Computed values

| compound | space group | case | theory | DOS near E_F (about ±0.4 eV) [states/eV per atom] |
|---|---|---|---|---|
| Sn2Ge3C | Cm | Ga substituting for Ge (next to 1 Ge and 3 Sn), 1 in 18 | GGA-PBEsol | 0.107 |